DFT results

Formula	Symmetry	System	Functional	Remark	Effective mass of electrons [m_0]
Rb<sub>2</sub>AgSb	Cmcm, orthorhombic	+1.6% equibiaxial strain in (100)	LDA	-	0.21
Pb<sub>3</sub>Ti<sub>2</sub>SnO<sub>9</sub>	Pm, monoclinic	-	PBE+U	doubtful	0.46